Calculated properties

Re at an Cu site in a-Cu<sub>50</sub>Ta<sub>50</sub>, mean over sites
functional: DFT (r2SCAN)
remark: this method missed its lab check; a learned potential made the glass; only 2 sites gave a value; sites were chosen for an easy hop of the host's atom
activation energy of the vacancy hop relative to Cu's own (barrier difference less binding): 0.00 eV